| Crystal | Symmetry | Case | Method | Remark | Result | experimental value |
|---|---|---|---|---|---|---|
| monoclinic In2TeS4 | C2/m | -0.75% biaxial strain in the (001) plane | HSE06+D3 | - | calculated smallest direct gap 2.029 eV | - |
| rhombohedral ZrGe5N8 | R-3m | - | HSE06 | - | calculated smallest direct gap 2.144 eV | - |
| tetragonal BaScF5 | P4/mmm | on the lattice of BaYF5 | evGW0@r²SCAN | - | calculated smallest direct gap 9.497 eV | - |
| triclinic Na2YKI5Br | P1 | on the lattice of Na2YAgI5Br | HSE06 | - | calculated smallest direct gap 4.503 eV | - |
| trigonal In3As2Sb | P31m | - | TASK | doubtful: the gap is so narrow that the bands may be crossed or inverted | calculated smallest direct gap 0.122 eV | - |
| orthorhombic ZrSi2C3 | Imm2 | -1.5% uniaxial strain along [010] | r2SCAN | - | calculated smallest direct gap 0.667 eV | - |
| GaScIn2N4 | Cm | +2% biaxial strain in the (100) plane | HSE06 | - | calculated smallest direct gap 2.313 eV; energy relative to the unstrained cell 12.61 meV/atom; mean in-plane stress, positive in tension 8.509 GPa | - |
| monoclinic Ga2PAs | C2/m | - | PBEsol+D3(BJ) | - | calculated smallest direct gap 0.637 eV | GaP0.5As0.5 (alloy, F-43m): smallest direct gap = 2.04 eV (polycrystal, 1e+17 carriers per cm³, 300 K, electroreflectance) |